Crystal; Case; Theory; Remark; O vacancy filling energy relative to ½F2 (q = 0 empty, q = +1 filled, EF at the CBM, negative if exothermic) [eV]; O vacancy filling energy relative to ½F2 (q = +2 empty, q = +1 filled, EF at the CBM, negative if exothermic) [eV]
F on O's site in amorphous InGaZnO4 of low density (5.53 g/cm³); at an O site originally bonded to Zn at 1.98 Å, In at 2.15 Å, In at 2.40 Å, In at 2.40 Å; DFT (r2SCAN); "a learned potential made the glass; not checked against measurements; one site in one model"; -4.53; -3.85